Q: What does r2SCAN, harmonic give for SrCa₂Co₃N₃ in Cmmm?
A: The r2SCAN frequency of the softest cell-doubling mode (imaginary shown as negative) is -182 cm-1 and the softest unstable phonon frequency calculated with the r2SCAN functional (negative, or 0 if there is none) is -182 cm-1.

Q: What does r2SCAN+rVV10, harmonic give for Os4Te3Se5 in P1?
A: The r2SCAN frequency of the softest cell-doubling mode (imaginary shown as negative) is 71 cm-1, the highest Γ-point phonon frequency without LO-TO splitting (r2SCAN) is 251 cm-1, the min. optical phonon freq. at Γ (DFT-r2SCAN, neg. if imag.) is 110 cm-1, the avg. phonon freq. (DFT, r2SCAN) is 183 cm-1, the phonon zero-point energy computed with the r2SCAN functional is 34.0 meV atom⁻¹ and the first phonon band gap edge ratio from r2SCAN (upper/lower, 1 when there is no gap) is 1.